First-principles data

Sn4GeS4Se in Cm, Sb substituting for Sn (site 1 of 4), 1 in 12 by rMS-RPBEl (remark: doubtful: it includes the strain energy of another functional's geometry) -> energy of substitution 1.0 eV
Mg4Co3IrSn4 in I-42m by DFT (LDA) (remark: doubtful: it includes the strain energy of another functional's geometry) -> mixing enthalpy with respect to P4/nmm MgCoSn and P4/nmm MgIrSn 4.805 meV atom⁻¹